First-principles data

According to r2SCAN + a Boltzmann size-effect model, B2 nickel monoaluminide (Pm-3m) (J ∥ [001] on (110), single crystal, Fuchs-Sondheimer-type diffuse surfaces with p = 0) (remark: not checked against measurements; its bulk resistivity comes from a calculation that missed its lab check) has a thin-film resistivity at 295 K (5 nm thick) of 11.8 μΩ cm, a thin-film resistivity at 295 K (10 nm thick) of 9.08 μΩ cm and a thin-film resistivity at 295 K (20 nm thick) of 7.41 μΩ cm.
At the RPBE + a Boltzmann size-effect model level, Heusler Ni2ZrAl (single-crystalline, specularity parameter p = 0, average over crystal orientations) (remark: not checked against measurements; its bulk resistivity comes from a calculation that missed its lab check; the lattice has imaginary phonons at 295 K in one or more functionals) shows a thin-film resistivity at 295 K (5 nm thick) of 70.1 μΩ cm, a thin-film resistivity at 295 K (10 nm thick) of 64.4 μΩ cm, a thin-film resistivity at 295 K (20 nm thick) of 61.7 μΩ cm and a thin-film resistivity at 295 K (50 nm thick) of 60.2 μΩ cm.
According to r2SCAN + a Boltzmann size-effect model, cubic Laves phase Al2Lu (single-crystalline, specularity parameter p = 0, average over crystal orientations) (remark: not checked against measurements; its bulk resistivity comes from a calculation that missed its lab check) has a thin-film resistivity at 295 K (5 nm thick) of 35.0 μΩ cm, a thin-film resistivity at 295 K (10 nm thick) of 27.8 μΩ cm, a thin-film resistivity at 295 K (20 nm thick) of 24.0 μΩ cm and a thin-film resistivity at 295 K (50 nm thick) of 21.8 μΩ cm.
At the r2SCAN + a Boltzmann size-effect model level, epsilon-Cu3Sn (Pmmn) (top-surface normal (101), J in the surface plane, J ⊥ [010], single crystal, p = 0, b > a setting) (remark: not checked against measurements; its bulk resistivity comes from a calculation that missed its lab check) shows a thin-film resistivity at 295 K (5 nm thick) of 17.9 μΩ cm, a thin-film resistivity at 295 K (10 nm thick) of 12.2 μΩ cm and a thin-film resistivity at 295 K (20 nm thick) of 9.11 μΩ cm.